Simulation summary

PBE gives Sc3AlInN5 (space group #44) a hole mass (harmonic mean over directions) of 0.468 m_e.
r2SCAN predicts that the (11-20) surface plane of CuPt-ordered In2AsSb (thickness t = 11.1 Å) (remark: doubtful: it includes the strain energy of another functional's geometry) has a surface energy of 0.5 J/m2.
LDA+SOC gives a 2D sheet of TiSbSe2Te2 (space group #6) (1L) a density of states within about 0.2 eV of the Fermi level of 0.365 states/eV per atom.
PET-OMAD-S (machine-learned potential) gives ZnInGaTe4 (space group I-4) a volume of 31 Å³/atom.